Task: estimate the r2SCAN+D3(BJ) result for Bi8 K3 Rb1 (space group #115) (remark: doubtful: it includes the strain energy of another functional's geometry).
Answer: energy of mixing from KBi2 and RbBi2 in the Fd-3m structure 0.794 meV/atom